Simulation summary

1. Sc3NiPd2 (P-3m1): r2SCAN field gradient Vzz (Ni) 0.41 ×10²¹ V/m², field gradient's asymmetry (Ni) 0.00, quadrupole coupling size (Ni) 1.62 MHz, highest NQR line (Ni) 0.810 MHz
2. Sr-Pd-Sn compound Sr$_2$Pd$_3$Sn$_5$ (Ibam, no. 72): r2SCAN field gradient Vzz (Sr) 1.67 ×10²¹ V/m², field gradient's asymmetry (Sr) 0.83, quadrupole coupling size (Sr) 12.3 MHz, highest NQR line (Sr) 1.93 MHz
3. RbAgSbCl6 (P312): r²SCAN+rVV10 field gradient Vzz (Sb) -0.197 ×10²¹ V/m², field gradient's asymmetry (Sb) 0.00, quadrupole coupling size (Sb) 2.58 MHz, highest NQR line (Sb) 0.775 MHz, field gradient Vzz (Cl) 16.7 ×10²¹ V/m², field gradient's asymmetry (Cl) 0.32
4. In$_3$Se (indium selenide) (R$\bar{3}$m, no. 166): r²SCAN+rVV10 field gradient Vzz (Se) 5.36 ×10²¹ V/m², field gradient's asymmetry (Se) 0.00
5. SrBe$_2$H$_6$ (strontium beryllium hydride) (C2/m, no. 12): r2SCAN field gradient Vzz (Sr) -4.99 ×10²¹ V/m², field gradient's asymmetry (Sr) 0.71, quadrupole coupling size (Sr) 36.8 MHz, highest NQR line (Sr) 5.88 MHz, field gradient Vzz (Be) 0.67 ×10²¹ V/m², field gradient's asymmetry (Be) 0.85
6. Nb8V2W (C2/m): r2SCAN field gradient Vzz (V) -0.55 ×10²¹ V/m², field gradient's asymmetry (V) 0.99, quadrupole coupling size (V) 0.695 MHz, highest NQR line (V) 0.133 MHz, field gradient Vzz (W) -4.16 ×10²¹ V/m², field gradient's asymmetry (W) 0.09
7. Ba$_2$ZnP$_2$ (barium zinc phosphide) (Cmc2$_1$, no. 36): r²SCAN+rVV10 field gradient Vzz (Zn) 12.1 ×10²¹ V/m², field gradient's asymmetry (Zn) 0.08, quadrupole coupling size (Zn) 35.6 MHz, highest NQR line (Zn) 10.7 MHz
8. BaCu$_2$Se$_2$ (barium copper selenide) (P$\bar{3}$m1, no. 164): r2SCAN field gradient Vzz (Ba) -6.92 ×10²¹ V/m², field gradient's asymmetry (Ba) 0.00, quadrupole coupling size (Ba) 39.5 MHz, highest NQR line (Ba) 19.7 MHz, field gradient Vzz (Cu) 1.49 ×10²¹ V/m², field gradient's asymmetry (Cu) 0.00
9. NaTlFe$_2$Cl$_8$ (sodium thallium iron chloride) (C2/m, no. 12): r²SCAN+U+rVV10 field gradient Vzz (Na) -0.31 ×10²¹ V/m², field gradient's asymmetry (Na) 0.13, quadrupole coupling size (Na) 0.792 MHz, highest NQR line (Na) 0.397 MHz, field gradient Vzz (Tl) -10.1 ×10²¹ V/m², field gradient's asymmetry (Tl) 0.74
10. Ta-Au-Al compound TaAuAl (I4mm, no. 107): r2SCAN field gradient Vzz (Ta) 15.4 ×10²¹ V/m², field gradient's asymmetry (Ta) 0.00, quadrupole coupling size (Ta) 1181 MHz, highest NQR line (Ta) 253 MHz, field gradient Vzz (Al) -1.00 ×10²¹ V/m², field gradient's asymmetry (Al) 0.00
11. AlB2-type gadolinium diboride: r2SCAN field gradient Vzz (Gd) -7.59 ×10²¹ V/m², field gradient's asymmetry (Gd) 0.00, quadrupole coupling size (Gd) 233 MHz, highest NQR line (Gd) 117 MHz, field gradient Vzz (B) 0.48 ×10²¹ V/m², field gradient's asymmetry (B) 0.00
12. Mo-Rh-Pt compound Mo$_2$Rh$_3$Pt$_3$ (P$\bar{6}$m2, no. 187): r2SCAN field gradient Vzz (Rh) 0.96 ×10²¹ V/m², field gradient's asymmetry (Rh) 0.89
13. Ba-Ag-Zn compound BaAg$_{10}$Zn$_2$ (Fmmm, no. 69): r2SCAN field gradient Vzz (Ba) 2.94 ×10²¹ V/m², field gradient's asymmetry (Ba) 0.92, quadrupole coupling size (Ba) 16.7 MHz, highest NQR line (Ba) 9.48 MHz, field gradient Vzz (Zn) -2.31 ×10²¹ V/m², field gradient's asymmetry (Zn) 0.84
14. Ti$_2$V$_3$Si$_4$ (titanium vanadium silicide) (P2$_1$/c, no. 14): r2SCAN field gradient Vzz (Ti) 1.18 ×10²¹ V/m², field gradient's asymmetry (Ti) 0.48, quadrupole coupling size (Ti) 7.04 MHz, highest NQR line (Ti) 1.47 MHz
15. lithium zinc orthosilicate (P2$_1$/c, no. 14): r2SCAN field gradient Vzz (Zn) 3.08 ×10²¹ V/m², field gradient's asymmetry (Zn) 0.65, quadrupole coupling size (Zn) 9.09 MHz, highest NQR line (Zn) 2.55 MHz, field gradient Vzz (Si) -0.34 ×10²¹ V/m², field gradient's asymmetry (Si) 0.27
16. Y-Co-Zn compound Y$_5$Co$_2$Zn (I4/mcm, no. 140): r2SCAN field gradient Vzz (Co) 1.81 ×10²¹ V/m², field gradient's asymmetry (Co) 0.19, quadrupole coupling size (Co) 18.4 MHz, highest NQR line (Co) 3.93 MHz, field gradient Vzz (Zn) 0.18 ×10²¹ V/m², field gradient's asymmetry (Zn) 0.00
17. YSAG (yttrium scandium aluminium garnet): r2SCAN field gradient Vzz (Y) -6.57 ×10²¹ V/m², field gradient's asymmetry (Y) 0.17, field gradient Vzz (Sc) -1.27 ×10²¹ V/m², field gradient's asymmetry (Sc) 0.00, quadrupole coupling size (Sc) 6.74 MHz, highest NQR line (Sc) 1.44 MHz
18. apatite-type barium vanadate chloride: r2SCAN field gradient Vzz (V) -2.59 ×10²¹ V/m², field gradient's asymmetry (V) 0.16, quadrupole coupling size (V) 3.25 MHz, highest NQR line (V) 0.695 MHz, field gradient Vzz (Cl) 2.40 ×10²¹ V/m², field gradient's asymmetry (Cl) 0.00
19. FeCuGe4 (I4/mcm): r2SCAN field gradient Vzz (Fe) 2.10 ×10²¹ V/m², field gradient's asymmetry (Fe) 0.00, field gradient Vzz (Cu) -4.33 ×10²¹ V/m², field gradient's asymmetry (Cu) 0.00, quadrupole coupling size (Cu) 23.0 MHz, highest NQR line (Cu) 11.5 MHz
20. Y4BiSbSe2 (P2/m): r²SCAN+rVV10 field gradient Vzz (Bi) 4.25 ×10²¹ V/m², field gradient's asymmetry (Bi) 0.11, quadrupole coupling size (Bi) 43.4 MHz, highest NQR line (Bi) 7.22 MHz, field gradient Vzz (Sb) 2.31 ×10²¹ V/m², field gradient's asymmetry (Sb) 0.03
21. Cr-Ru-Ga compound CrRu$_6$Ga$_5$ (Immm, no. 71): r2SCAN field gradient Vzz (Cr) -0.56 ×10²¹ V/m², field gradient's asymmetry (Cr) 0.68, quadrupole coupling size (Cr) 2.05 MHz, highest NQR line (Cr) 1.10 MHz
22. DyFeGe2 (P21/m): r2SCAN field gradient Vzz (Fe) 3.16 ×10²¹ V/m², field gradient's asymmetry (Fe) 0.41
23. CsYMgSe$_3$ (cesium yttrium magnesium selenide) (P2$_1$/m, no. 11): r²SCAN+rVV10 field gradient Vzz (Mg) 0.89 ×10²¹ V/m², field gradient's asymmetry (Mg) 0.86, quadrupole coupling size (Mg) 4.28 MHz, highest NQR line (Mg) 1.16 MHz
24. Sc-Hf-Ga compound Sc$_2$HfGa$_6$ (P6/mmm, no. 191): r2SCAN field gradient Vzz (Sc) -2.28 ×10²¹ V/m², field gradient's asymmetry (Sc) 0.00, quadrupole coupling size (Sc) 12.1 MHz, highest NQR line (Sc) 2.60 MHz, field gradient Vzz (Hf) -14.9 ×10²¹ V/m², field gradient's asymmetry (Hf) 0.00
25. RbBaPaSe4 (I4mm): r²SCAN+rVV10 field gradient Vzz (Rb) -1.31 ×10²¹ V/m², field gradient's asymmetry (Rb) 0.00, quadrupole coupling size (Rb) 4.24 MHz, highest NQR line (Rb) 2.12 MHz, field gradient Vzz (Ba) -5.53 ×10²¹ V/m², field gradient's asymmetry (Ba) 0.00
26. Rb$_5$SbO$_5$ (C2, no. 5): r2SCAN field gradient Vzz (Sb) 5.65 ×10²¹ V/m², field gradient's asymmetry (Sb) 0.54, quadrupole coupling size (Sb) 74.2 MHz, highest NQR line (Sb) 21.2 MHz
27. Mg-Au-Sn compound Mg$_4$Au$_2$Sn (R$\bar{3}$m, no. 166): r2SCAN field gradient Vzz (Sn) 9.82 ×10²¹ V/m², field gradient's asymmetry (Sn) 0.00
28. Ti-Mo-Ga compound Ti$_4$Mo$_3$Ga (Pmmm, no. 47): r2SCAN field gradient Vzz (Ga) 3.58 ×10²¹ V/m², field gradient's asymmetry (Ga) 0.28, quadrupole coupling size (Ga) 14.8 MHz, highest NQR line (Ga) 7.49 MHz
29. ZrSnO$_3$ (zirconium tin oxide) (R$\bar{3}$, no. 148): r²SCAN+rVV10 field gradient Vzz (Zr) 6.13 ×10²¹ V/m², field gradient's asymmetry (Zr) 0.00, quadrupole coupling size (Zr) 26.1 MHz, highest NQR line (Zr) 7.83 MHz, field gradient Vzz (Sn) -18.3 ×10²¹ V/m², field gradient's asymmetry (Sn) 0.00
30. Cm$_2$AsSe (R$\bar{3}$m, no. 166): r²SCAN+rVV10 field gradient Vzz (As) 0.93 ×10²¹ V/m², field gradient's asymmetry (As) 0.08, quadrupole coupling size (As) 6.96 MHz, highest NQR line (As) 3.48 MHz, field gradient Vzz (Se) -1.26 ×10²¹ V/m², field gradient's asymmetry (Se) 0.36
31. Ca$_2$Pd$_4$Sn$_3$As (calcium palladium tin arsenide) (P$\bar{4}$m2, no. 115): r2SCAN field gradient Vzz (Ca) -0.63 ×10²¹ V/m², field gradient's asymmetry (Ca) 0.88, quadrupole coupling size (Ca) 0.625 MHz, highest NQR line (Ca) 0.123 MHz, field gradient Vzz (As) -9.11 ×10²¹ V/m², field gradient's asymmetry (As) 0.00
32. Zr3TiIn2 (Cmmm): r2SCAN field gradient Vzz (Ti) 2.23 ×10²¹ V/m², field gradient's asymmetry (Ti) 0.37, quadrupole coupling size (Ti) 13.3 MHz, highest NQR line (Ti) 2.81 MHz